Calculated properties

| Crystal | Functional | Energy from the start [eV] |
|---|---|---|
| Si: silicon with 1 C, 1 N and 2 H added, and 1 Si removed, in charge state −1, structure 9ec770 | PBEsol | -1.08 |